According to r2SCAN+rVV10, B7F64MnSb7W (Cmm2) has a shear modulus of elasticity of 9 GPa and an elastic modulus of 23 GPa.

At the DFT-r2SCAN level, Ge5N12Ti16(0001) surface (P-6m2) (remark: on (0001), next to Ge) shows a dissociation barrier of adsorbed H2O (r2SCAN) of 0.41 eV, an activation barrier Ea for dissociative adsorption of H2O(g) calculated with the r2SCAN functional of 0.30 eV, an E_ads(dissociated H2O, adjacent fragments, r2SCAN) of -0.57 eV and a r2SCAN TS energy for H2O dissociation relative to the gas-phase molecule and clean surface of 0.3 eV.

According to HSE06+D3, BeSiP2 (I-42d) has a volume of 16.0 Å³/atom.

According to DFT-r2SCAN, HfLa3Mg3NbO12 (Ia-3) has a heat of formation of -3.43 eV/atom.

At the the study of a defect in DD-RSH-CAM (with r2SCAN+rVV10's lattice and size correction) level, the H interstitial (H_i) in diarsenic pentoxide (P41212) shows a DD-RSH-CAM formation energy of H_i⁺ at the VBM referenced to H2 gas of -3.75 eV.

According to DFT-r2SCAN, BiBeO(PO4) (P21/c) has a ρ_calc of 5.86 g/cc, a decomposition energy (negative if stable) of 69 meV per atom and a cohesive energy per atom of 5.18 eV/atom.

According to r2SCAN+U+rVV10, copper(II) dichromate (P21) has a calculated direct gap Eg^dir of 1.88 eV.

According to r2SCAN+rVV10, CuZn37PtInTe40 (Pm) has a magnetic moment of 0.00 μ_B/atom.